Calculated properties

Task: estimate the RPBE//rev-vdW-DF2 result for the reaction Ru(chd)(CO)3* + O* → Ru(cyclo[CH2CHCHCHCHCH])(CO)3* + OH* on Ru(10-15) (chd: 1,3-cyclohexadiene) (remark: the barrier may be far too high, as the path may not begin at the reactant's lowest pose).
Answer: activation energy E_a (reference: reactants adsorbed separately) 2.00 eV

Q: What does rev-vdW-DF2 give for the reaction Ni(tmeda)Cl* + AlH(CH3)2Cl* → NiH(tmeda)Cl* + Al(CH3)2Cl* on Al-terminated Ni2Al3(10-11) (tmeda: tetramethylethylenediamine) (remark: this method missed its lab check; the barrier may be far too high, as the path may not begin at the reactant's lowest pose)?
A: The activation energy E_a (reference: reactants adsorbed separately) is 0.98 eV.

Task: estimate the rev-vdW-DF2 result for the reaction MoH2Cp2* + O* → MoH2(Cp)* + cyclo[CH(O)CHCHCHCH]* on Mo(110) precovered with 6.8 O per nm² (1.75 nm² cell) (remark: this method missed its lab check on clean surfaces' barriers; an adsorbate's ring lies on the surface, and has nearly left its metal; the barrier may be far too high, as the path may not begin at the reactant's lowest pose; the barrier may be too low, as DFT didn't follow the whole path; DFT didn't follow the whole path).
Answer: activation energy E_a (reference: reactants adsorbed separately) 1.73 eV

Task: estimate the optB88-vdW//rev-vdW-DF2 result for the elementary step Ta(CH3)3Cl2(ads) + H(ads) → Ta(CH3)2Cl2(ads) + CH4(ads) on Al-terminated Al3Ta(110) at a precoverage of 17.2 H nm⁻² (1.4 nm² cell) (remark: the same calculation in rev-vdW-DF2 missed its lab check on clean surfaces' barriers; the surface itself rearranges; the layer rearranges into a higher form than its reference, and a lower one may exist; the barrier may be too high, as the path starts above the reactants' lowest state; the search may have missed a lower arrangement of the layer; may include a further rebuilding of the surface).
Answer: activation energy E_a (reference: reactants adsorbed separately) 2.87 eV

Task: estimate the RPBE//rev-vdW-DF2 result for the reaction Ir(C2H4)2(Cp)* + O* → Ir(cyclo[CCHCHCHCH])(C2H4)2* + OH* on Ir(100) (remark: a lower minimum lies just before the saddle; DFT didn't follow the whole path).
Answer: activation energy E_a (reference: reactants adsorbed separately) 0.37 eV

Q: What does optB88-vdW//rev-vdW-DF2 give for the reaction ZrCp2Cl* + AlH3Cl* → ZrHCp2Cl* + AlH2Cl* on Al-terminated D023-ZrAl3(110) (remark: the same calculation in rev-vdW-DF2 missed its lab check; the path may rise further; the barrier may be far too high, as the path may not begin at the reactant's lowest pose; only an estimate, as no saddle converged; further bonds break past the saddle)?
A: The activation energy E_a (reference: reactants adsorbed separately) is 0.72 eV.

Task: estimate the optB88-vdW//rev-vdW-DF2 result for the step H2* + Cl* → HCl* + H* on Rh(211) with a preadsorbed Cl coverage of 5.6 nm⁻² (1.07 nm² cell) (remark: the same calculation in rev-vdW-DF2 missed its lab check on clean surfaces' barriers).
Answer: activation energy E_a (reference: reactants adsorbed separately) 0.80 eV and reverse activation energy relative to the separately adsorbed products 0.80 eV

Q: What does RPBE//rev-vdW-DF2 give for the reaction Ti(CH3CH(CH3)O)4* + H* → Ti(CH3CH(CH3)O)3* + CH3CH(CH3)OH* on Si-terminated C54-TiSi2(111) (remark: the saddle is only one stage's, and another may be higher; DFT didn't follow the whole path)?
A: The activation energy E_a (reference: reactants adsorbed separately) is 1.87 eV.

Task: estimate the rev-vdW-DF2 result for the step AlF* + H* ⟶ HF* + Al* on the mixed Al/Ru-terminated RuAl(110) slab (remark: this method missed its lab check; the top lies below the separated reactants or products).
Answer: activation energy E_a (reference: reactants adsorbed separately) 2.26 eV

Q: What does optB88-vdW//rev-vdW-DF2 give for the reaction HfCp2Cl2* + H* → HfCpCl2* + CpH* on Si-terminated HfSi(210) (axes b < c < a) (remark: the same calculation in rev-vdW-DF2 missed its lab check; the path may rise further; a lower path, on which other bonds change too, may exist; only an estimate, as no saddle converged)?
A: The activation energy E_a (reference: reactants adsorbed separately) is 1.37 eV.

Q: What does r2SCAN+rVV10//rev-vdW-DF2 give for MoF6* + Si* → MoF5* + SiF* on tetragonal MoSi2(110) with mixed Mo/Si termination (remark: the same calculation in rev-vdW-DF2 missed its lab check; a lower path, on which other bonds change too, may exist; the barrier may be too low, as DFT didn't follow the whole path)?
A: The activation energy E_a (reference: reactants adsorbed separately) is 0.93 eV.

Q: What does r2SCAN+rVV10//rev-vdW-DF2 give for the reaction Al(CH3)* + H* → Al* + CH4* on Al-terminated NiAl(100) (remark: the same calculation in rev-vdW-DF2 missed its lab check)?
A: The activation energy E_a (reference: reactants adsorbed separately) is 1.92 eV.

Q: What does r2SCAN+rVV10//rev-vdW-DF2 give for the reaction CH3N(C)CH2C(CH3)O* + O* → CH3N(C)CH2C(CH2)O* + OH* on Ni(111) (remark: the same calculation in rev-vdW-DF2 missed its lab check; the barrier may be too low, as DFT didn't follow the whole path)?
A: The activation energy E_a (reference: reactants adsorbed separately) is 0.64 eV.

Task: estimate the r2SCAN+rVV10//rev-vdW-DF2 result for the reaction Ti(N(CH3)2)2Cl2* + SiCl3* → Ti(N(CH3)2)2Cl* + SiCl4* on Si/Ti-terminated Ti5Si3(0001) (remark: the same calculation in rev-vdW-DF2 missed its lab check; run without spin, with rev-vdW-DF2's change with spin added; the program warned about an electronic state; the barrier may be far too high, as the path may not begin at the reactant's lowest pose; further bonds break past the saddle).
Answer: activation energy E_a (reference: reactants adsorbed separately) 1.97 eV

Q: What does rev-vdW-DF2 give for the reaction Ni(tmeda)Cl2* + Si* → Ni(tmeda)Cl* + SiCl* on Ni/Si-terminated NiSi(010) (axes b < a < c) (tmeda: tetramethylethylenediamine) (remark: this method missed its lab check; a lower minimum lies just before the saddle; only an estimate, as no saddle converged; further bonds break past the saddle)?
A: The activation energy E_a (reference: reactants adsorbed separately) is 0.13 eV.

Q: What does rev-vdW-DF2 give for the elementary reaction Ta(CH3O)4(NH)* + H* → Ta(CH3O)3(NH)* + CH3OH* on ε-TaN(10-11) with N termination (remark: this method missed its lab check; only an estimate, as no saddle converged)?
A: The activation energy E_a (reference: reactants adsorbed separately) is 1.29 eV.